Simulation summary

Crystal  System  Theory  Remark  Result
OH-terminated hexagonal La2O3(0001) at a coverage of 10.0 OH nm⁻²  reaction Ru(EtCp)2 → Ru(EtCp)* + EtCp* (Ru(EtCp)2 = bis(ethylcyclopentadienyl)ruthenium), A = 1.20 nm² per cell  rev-vdW-DF2//r²SCAN+rVV10  not checked against measurements; the slab has a lower form; the surface has many forms, and lower ones may exist  annealed-surface reaction energy, separated reactants to adsorbed products 1.42 eV
amorphous SiO2 with 4.1 OH per nm²  reaction O-[C3H9Si]* + SiH2I2 → O-SiH2I* + [C3H9Si]I at a full inhibitor layer of (dimethylamino)trimethylsilane (bound by SiMe3(NMe2) + H* → SiC3H9* + C2H7N; 2.8 per nm²), 1.45 nm² cell, gas at 10 Pa  transition-state theory on r²SCAN+rVV10  not checked against measurements; one patch of a glass that a learned potential made; the slab has a lower form; with estimated vibrations  lg(r_net / s⁻¹) per site, competing pathways excluded, T = 250 °C -20.1; lg(r_net / s⁻¹) per site, competing pathways excluded, T = 400 °C -15.8; lg(r_net / s⁻¹) per site, competing pathways excluded, T = 550 °C -13.1
pristine Cu(100)  reaction Ru(EtCp)2 → C14H17Ru* + H* (by C-H scission; Ru(EtCp)2 = bis(ethylcyclopentadienyl)ruthenium) at a full inhibitor layer of aniline (bound by aniline → C6H6N* + ½ H2; 3.9 per nm²), less one molecule per cell,, 10 Pa gas pressure, 1.01 nm² cell  transition-state theory on r²SCAN+rVV10  not checked against measurements; crowded by its periodic images; the inhibitors move aside, over an unknown barrier; with estimated vibrations  E_a(from adsorbed state, 250 °C) in the Arrhenius rate law 1.41 eV; log10 A (s⁻¹), reaction from the adsorbed state, 250 °C 13.7; log10 of the surface reaction rate constant relative to the adsorbed state, k in s⁻¹, T = 250 °C 0.1
amorphous HfO2 with 6.7 OH per nm²  reaction [C8H17O3P]* + HfCl4 → Cl* + [C8H17O3P]HfCl3* at a full inhibitor layer of octylphosphonic acid (bound by OctPO3H2 + OH* → PC8H17O3* + H* + H2O; 5.0 per nm²), 1.19 nm² cell, gas at 10 Pa  transition-state theory on rev-vdW-DF2//r²SCAN+rVV10  not checked against measurements; one patch of a glass that a learned potential made; the reference layer relaxed to a lower form; the top may be a constrained point on the way into the layer; with estimated vibrations  E_a(from adsorbed state, 250 °C) in the Arrhenius rate law 2.04 eV; log10 of the surface reaction rate constant relative to the adsorbed state, k in s⁻¹, T = 250 °C -8.3; log10(k_−1/s⁻¹) for the reverse step at 250 °C 5.3; log₁₀ of the forward reaction rate per surface site (s⁻¹) at 250 °C, back reaction ignored -18.7
W(110), with half a layer of O in threefold hollows (2×1)  reaction Ru(EtCp)2 → C14H17Ru* + H* (by C-H scission, with the H going to the surface's O; Ru(EtCp)2 = bis(ethylcyclopentadienyl)ruthenium), 1.13 nm² cell  r²SCAN+rVV10  not checked against measurements  ΔE, separated reactants → adsorbed products -0.87 eV
bare TiN(100) slab  reaction C8H18O3P* + H2 → OctPO3H2 + H* at a full inhibitor layer of octylphosphonic acid (bound by OctPO3H2 → PC8H18O3* + ½ H2; 5.0 per nm²), A = 1.78 nm² per cell  RPBE//r²SCAN+rVV10  r2SCAN+rVV10 missed its lab check on layers' densities and losses; the saddle may be that of another motion  ΔE‡ (from the adsorbed state) 1.56 eV; ΔE_TS (vs. separated reactants) 1.99 eV
amorphous MoO3 with 4.1 OH/nm² (model of the native oxide on Mo)  bis(cyclopentadienyl)ruthenium adsorbed, 10 Pa gas pressure, 1.46 nm² cell  transition-state theory on HSE06-D3(BJ)//r²SCAN+rVV10  not checked against measurements; a structure isn't fully relaxed; an electron probably moves on adsorption; its electronic state is in doubt; one patch of a glass that a learned potential made; the adsorbed molecule is an ion  log10 θ_eq of the intact molecule at 250 °C, neglecting reactions -0.2
pristine Ru(0001)  TiBr4 adsorbed on a full inhibitor layer of aniline (bound by aniline → C6H6N* + ½ H2; 1.9 per nm²), less one molecule per cell,, A = 1.57 nm² per cell  r²SCAN+rVV10  a better pose may have been missed  nearest-neighbor distance from the molecule's Br to surface Ru 2.57 Å; closest Ti···N contact, Ti of the molecule to N of an inhibitor 2.17 Å; elevation of the precursor's Ti above the highest non-hydrogen atom of the undisturbed layer 1.9 Å; net Bader charge of the adsorbed molecule -0.14 e
a-Al2O3 with a surface OH coverage of 7.2 per nm²  reaction MoCl5 → MoCl4* + Cl* at a full inhibitor layer of benzoic acid (bound by PhCOOH + OH* → C7H5O2* + H2O; 4.5 per nm²), A = 1.11 nm² per cell  r²SCAN+rVV10  not checked against measurements; from a constrained structure, not a true saddle; one patch of a glass that a learned potential made; the slab has a lower form  ΔE_TS (vs. separated reactants) 4.04 eV; ΔE‡ (from the adsorbed state) 4.57 eV; ΔE‡ shift of the TS level by the inhibitor (inhibited − uninhibited, best site on each) 5.80 eV
NH2/H-terminated Si(100)-(2×1) (one of each per dimer, all NH2 on the same side of the dimer row)  reaction [C4H9S]* + Ru(tmm)(CO)3 → [C4H9S]Ru(tmm)(CO)2* + CO (Ru(tmm)(CO)3 = tricarbonyl(trimethylenemethane)ruthenium) at a full inhibitor layer of butanethiol (bound by BuSH + NH2* → C4H9S* + NH3; 3.4 per nm²), A = 1.18 nm² per cell  optB88-vdW//r²SCAN+rVV10  not checked against measurements  ΔE, separated reactants → adsorbed products 0.59 eV; energy of the separated products relative to the separated reactants 0.60 eV
bare WC(0001), W termination  tricarbonyl(trimethylenemethane)ruthenium adsorbed on a full inhibitor layer of (dimethylamino)trimethylsilane (bound by SiMe3(NMe2) → SiC4H12N* + CH3*; 1.1 per nm²), A = 0.88 nm² per cell  transition-state theory on r²SCAN+rVV10  not checked against measurements; with estimated vibrations  molecular desorption activation energy from the local Arrhenius slope at 250 °C 3.75 eV; log10 of the desorption prefactor of the molecularly adsorbed species in s⁻¹ at 250 °C 20.2; log10 of the molecular desorption rate constant in s⁻¹ at 150 °C -24.5; log10 of the molecular desorption rate constant in s⁻¹ at 250 °C -15.9; log10 of the molecular desorption rate constant in s⁻¹ at 350 °C -10.1
pristine Mo(110)  reaction Si(OH)(OtBu)3 → Si(OtBu)3* + OH* (Si(OH)(OtBu)3 = tris(tert-butoxy)(hydroxy)silane) at a full inhibitor layer of (dimethylamino)trimethylsilane (bound by SiMe3(NMe2) → SiC5H14N* + ½ H2; 2.0 per nm²), less one molecule per cell,, 10 Pa gas pressure, 1.54 nm² cell  transition-state theory on optB88-vdW//r²SCAN+rVV10  not checked against measurements; from a constrained structure, not a true saddle; with estimated vibrations  E_a(from adsorbed state, 250 °C) in the Arrhenius rate law 1.16 eV; log10 of the surface reaction rate constant relative to the adsorbed state, k in s⁻¹, T = 250 °C 1.9; log10(k_−1/s⁻¹) for the reverse step at 250 °C 3.4; log₁₀ of the forward reaction rate per surface site (s⁻¹) at 250 °C, back reaction ignored 0.2
bare NiAl(110) slab  bis(ethylcyclopentadienyl)ruthenium adsorbed on a full inhibitor layer of butanethiol (bound by BuSH → C4H9S* + ½ H2; 6.5 per nm²), less one molecule per cell,, A = 0.92 nm² per cell  transition-state theory on rev-vdW-DF2//r²SCAN+rVV10  not checked against measurements; the reference layer relaxed to a lower form; with estimated vibrations  molecular desorption activation energy from the local Arrhenius slope at 250 °C 0.60 eV; log10 of the molecular desorption rate constant in s⁻¹ at 150 °C 11.1; log10 of the molecular desorption rate constant in s⁻¹ at 250 °C 12.5
amorphous Si3N4 with 4.3 NH2 and 4.3 NH per nm², carrying the product of N-H* + CoCp2 → N-Co(C5H5)* + CpH  reaction Co(C5H5)* + H2 → CoH* + CpH, A = 1.16 nm² per cell  optB88-vdW//r²SCAN+rVV10  not checked against measurements; a bond of the adsorbed molecule is much longer than in the gas; includes a rearrangement of the surface; its edge-sharing tetrahedra may be unusually reactive; one patch of a glass that a learned potential made; the precursor's own reaction is doubtful; the reference surface relaxed to a lower form; the slab has a lower form  ΔE‡ (from the adsorbed state) 0.67 eV
H-terminated Ge(100)-(2×1), one H per surface dimer atom  Mo(CO)6 adsorbed, A = 1.28 nm² per cell  optB88-vdW//r²SCAN+rVV10  not checked against measurements  molecular adsorption energy (negative if bound) -0.54 eV
bare ruthenium (0001) vs. F- and NH-terminated amorphous Si3N4 (4.3 F and 4.3 NH per nm²)  initial uptake of bis(ethylcyclopentadienyl)ruthenium with no inhibitor, at 10 Pa precursor  transition-state theory on optB88-vdW//r²SCAN+rVV10 (no better than guessing on published processes)  r2SCAN+rVV10 missed its lab check on sticking probabilities; first steps on ideal surfaces, not a film's selectivity; one patch of a glass that a learned potential made; the slab has a lower form; this approach missed its lab check on selectivity; uptake on Ru(0001) may be too high  log10 uptake-rate ratio, Ru(0001) vs. F-terminated Si3N4, at 250 °C 19.0; log10 uptake-rate ratio, Ru(0001) vs. F-terminated Si3N4, at 350 °C 15.9
native oxide of tungsten, modeled as amorphous WO3 with 4.1 OH per nm²  reaction C4H10O3P* + H2O → BuPO3H2 + OH* at a full inhibitor layer of butylphosphonic acid (bound by BuPO3H2 + OH* → PC4H10O3* + H2O; 1.4 per nm²), A = 1.46 nm² per cell  HSE06-D3(BJ)//r²SCAN+rVV10  r2SCAN+rVV10 missed its lab check on layers' densities and losses; one patch of a glass that a learned potential made  ΔE, separated reactants → adsorbed products 0.04 eV; energy of the separated products relative to the separated reactants 1.31 eV; E_des of the gaseous product 1.27 eV
pristine Co(0001)  reaction Ru(acac)2(CO)2 → Ru(acac)(CO)2* + acac* (Ru(acac)2(CO)2 = bis(acetylacetonato)dicarbonylruthenium), A = 1.47 nm² per cell  r²SCAN+rVV10  this method missed its lab check on barriers; a higher saddle may lie on the way; crowded by its periodic images; the adsorbed molecule has a nearly broken bond  ΔE‡ (from the adsorbed state) 1.02 eV
bare Ru(0001) versus α-cristobalite SiO2(101) with 4.9 Si-H per nm²  initial uptake of (1-ethyl-1,4-cyclohexadiene)(ethylbenzene)ruthenium with no inhibitor, at 10 Pa precursor  transition-state theory on rev-vdW-DF2//r²SCAN+rVV10 (no better than guessing on published processes)  this method missed its lab check on sticking probabilities; first steps on ideal surfaces, not a film's selectivity; this approach missed its lab check on selectivity; uptake on H-terminated cristobalite is rough; uptake on Ru(0001) may be too high  log10 of the uptake rate on Ru(0001) over that on H-terminated cristobalite (250 °C) 14.7; log10 of the uptake rate on Ru(0001) over that on H-terminated cristobalite (350 °C) 13.1
amorphous Ta2O5 with 4.7 OH per nm², carrying the product of O-H* + MoO2Br2 → O-MoO2Br* + HBr  reaction MoO2Br* + H2 → MoHOBr(OH)*, 1.27 nm² cell  r²SCAN+rVV10  one patch of a glass that a learned potential made; the precursor's own reaction is doubtful; the reference surface relaxed to a lower form; the slab has a lower form  Bader atomic charge of the Mo atom taking part in the reaction, at the transition state 2.52 e; Bader atomic charge of the O atom taking part in the reaction, at the transition state -1.05 e
amorphous TiO2 with 4.1 OH per nm², carrying the product of O-H* + RuCpEt(CO)2 → O-Ru(C5H5)(CO)2* + C2H6  H2 adsorbed, 1.46 nm² cell, gas at 10 Pa  transition-state theory on optB88-vdW//r²SCAN+rVV10  not checked against measurements; one patch of a glass that a learned potential made  log10 θ_eq of the intact molecule at 250 °C, neglecting reactions -7.7
W(110), with half a layer of O in threefold hollows (2×1) versus amorphous Si3N4 with 4.3 NH2 and 4.3 NH per nm²  initial uptake of MoF6 with no inhibitor, at 10 Pa precursor  transition-state theory on optB88-vdW//r²SCAN+rVV10 (no better than guessing on published processes)  r2SCAN+rVV10 missed its lab check on sticking probabilities; first steps on ideal surfaces, not a film's selectivity; one patch of a glass that a learned potential made; the limits are for a further step that takes 1 s or no time; the slab has a lower form; this approach missed its lab check on selectivity  lower limit of the decadic logarithm of the O-covered W/Si3N4 uptake rate ratio at 250 °C -4.0; lower limit of the decadic logarithm of the O-covered W/Si3N4 uptake rate ratio at 400 °C -5.4; lower limit of the decadic logarithm of the O-covered W/Si3N4 uptake rate ratio at 550 °C -7.5; upper bound on log10 of the O/W-to-Si3N4 uptake rate ratio (250 °C) 0.5; upper bound on log10 of the O/W-to-Si3N4 uptake rate ratio (400 °C) 1.8; upper bound on log10 of the O/W-to-Si3N4 uptake rate ratio (550 °C) 2.4
amorphous-like RuO2 layer on Ru(0001) with 3.8 surface OH per nm² (modelling Ru's native oxide)  reaction O-H* + Mo(NtBu)2(NMe2)2 → O-Mo(NtBu)2(NMe2)* + HNMe2 (Mo(NtBu)2(NMe2)2 = bis(tert-butylimido)bis(dimethylamido)molybdenum), A = 1.57 nm² per cell  optB88-vdW//r²SCAN+rVV10  not checked against measurements; its electronic state is in doubt; one patch of a glass that a learned potential made  ΔE, separated reactants → adsorbed products -2.91 eV; energy of the separated products relative to the separated reactants -2.19 eV; E_des of the gaseous product 0.72 eV
hydroxylated rutile SnO2(110) carrying 4.7 terminal OH per nm² and 4.7 bridging OH per nm²  reaction O-[C3H9Si]* + MoO2Cl2 → O-MoOCl2(O[C3H9Si])* at a full inhibitor layer of (dimethylamino)trimethylsilane (bound by SiMe3(NMe2) + H* → SiC3H9* + C2H7N; 2.3 per nm²), less one molecule per cell,, A = 1.29 nm² per cell  HSE06-D3(BJ)//r²SCAN+rVV10  not checked against measurements; a structure isn't fully relaxed; from a constrained structure, not a true saddle; sensitive to the slab's thickness  ΔE_TS (vs. separated reactants) 1.01 eV; ΔE‡ (from the adsorbed state) 2.13 eV
a-InGaZnO4 with a surface OH coverage of 6.9 per nm²  reaction O-H* + Hf(MeCp)2Me(OMe) → O-Hf(MeCp)2Me* + MeOH (Hf(MeCp)2Me(OMe) = methoxo(methyl)bis(methylcyclopentadienyl)hafnium), 10 Pa gas pressure, 1.16 nm² cell  transition-state theory on ωB97M-V//r²SCAN+rVV10  not checked against measurements; one patch of a glass that a learned potential made; the slab has a lower form; with estimated vibrations  Arrhenius desorption energy E_des of the gaseous product, T = 250 °C 1.12 eV; log10 k_des (k_des in s⁻¹) for the gaseous product at 250 °C 6.3